trigonal La2O3(0001) covered by Ti3SiC2(0001) was studied in r²SCAN+rVV10 (remark: this method failed a lab check: work of separation), where its work of separation (WoS) equals 2.27 J/m2.

Within r²SCAN+rVV10, Cu2HgGeS4(110) covered by ZrN(100) (remark: this method failed a lab check: work of separation) is found to have a work of separation (WoS) of 1.78 J/m2.

Sr2Nb2O7(010) covered by LaZn5(10-10) was studied in r²SCAN+rVV10 (remark: this method failed a lab check: work of separation), where its work of separation (WoS) equals 1.33 J/m2.

Within r²SCAN+rVV10, the interface between AgMg(110) and YB-terminated YB2(11−21) is found to have an interfacial cleavage energy of 2.12 J/m2, a work of adhesion Wad (at most 2γ_metal) of 2.12 J/m2, a Young contact angle θY of 19 ° and an interfacial distance of 1.67 angstrom.

Within r²SCAN+rVV10, cubic La2O3(110) covered by LaRhO3(001) is found to have a work of separation (WoS) of 2.15 J/m2, a d_min (film–substrate) of 2.07 angstrom and a dipole-induced potential shift at the interface of 1.53 eV.

ZnF2(101) covered by Y3GaO6(110) was studied in r²SCAN+rVV10, where its work of separation (WoS) equals 1.17 J/m2, its d_min (film–substrate) equals 1.90 angstrom and its dipole-induced potential shift at the interface equals -1.07 eV.

Within r²SCAN+rVV10, cubic NbN(100) covered by WC(10-10) is found to have a work of separation (WoS) of 3.74 J/m2, a d_min (film–substrate) of 2.01 angstrom and a work function difference (WC minus NbN) of 2.47 eV.

Within r²SCAN+rVV10, Ag(111) covered by Pd2Si(11-21) is found to have a work of separation (WoS) of 2.39 J/m2, a d_min (film–substrate) of 2.49 angstrom and a work function difference (Pd2Si minus Ag) of 0.55 eV.

Within r²SCAN+rVV10, Nb3Au(111) covered by Sb(0001) is found to have a work of separation (WoS) of 2.36 J/m2, a d_min (film–substrate) of 2.87 angstrom and a work function difference (Sb minus Nb3Au) of 0.12 eV.

the interface between Ir(111) and Ti-terminated Ti2AlC(0001) was studied in r²SCAN+rVV10 (remark: this method failed its lab check), where its interfacial cleavage energy equals 6.28 J/m2, its work of adhesion Wad (at most 2γ_metal) equals 5.81 J/m2 and its Young contact angle θY equals 0 °.

AlF3(0001) covered by HoMg(111) was studied in r²SCAN+rVV10 (remark: this method failed a lab check: work of separation), where its work of separation (WoS) equals 1.75 J/m2.

Within r²SCAN+rVV10, Ba3In2O6(001) covered by PbS(100) is found to have a work of separation (WoS) of 1.01 J/m2, a d_min (film–substrate) of 2.58 angstrom and a dipole-induced potential shift at the interface of 1.71 eV.

hexagonal GaN(11-20) covered by CsS(011) was studied in r²SCAN+rVV10, where its work of separation (WoS) equals 0.56 J/m2, its d_min (film–substrate) equals 2.58 angstrom and its dipole-induced potential shift at the interface equals -2.80 eV.

the interface between AgMg(110) and Ti-terminated Ti3SiC2(0001) was studied in r²SCAN+rVV10, where its interfacial cleavage energy equals 3.13 J/m2, its work of adhesion Wad (at most 2γ_metal) equals 2.18 J/m2, its Young contact angle θY equals 0 ° and its interfacial distance equals 2.48 angstrom.

Within r²SCAN+rVV10, P42/mnm TaO2(100) on I4/mmm SrO2(001) (remark: this method failed a lab check: work of separation) is found to have a work of separation (WoS) of 0.32 J/m2.

LaMg2(100) covered by La10Si8O3(10-10) was studied in r²SCAN+rVV10, where its work of separation (WoS) equals 1.67 J/m2, its d_min (film–substrate) equals 2.72 angstrom and its work function difference (La10Si8O3 minus LaMg2) equals 0.09 eV.